Within PBEsol on HSE06 geometries, a Si atom occupying a Ga lattice site next to a Ga-site vacancy in zincblende GaAs (F4̄3m) (charge 0, spin 1, about C1 symmetry, nucleus: As with 3 Ga at 2.45 to 2.46 Å, with the most spin) (remark: the ground state is unsure) is found to have an arsenic-75 quadrupolar coupling constant C_Q of 34.2 MHz and a ∫(ρ↑ − ρ↓) dV over the atom's Voronoi cell of 0.362 electrons.